First-principles data

According to r²SCAN+rVV10, the band of the O-H stretch of weakly hydrogen-bonded OH bonded to Si (one mode per cell) at the reacting site after the step O-SiMe3* + GaMe3 → O-GaMe2* + SiMe4 (earlier: SiMe3(NMe2) binds at O-H and loses NMe2 as HNMe2) on α-cristobalite SiO2(101) with 4.9 single silanols per nm² (1.6 nm² cell) (remark: such values missed their lab check in r2SCAN+rVV10; the product may have lower forms; rough for a hydrogen-bonded group) has a Morse-estimated fundamental ν01 of 3442 1/cm.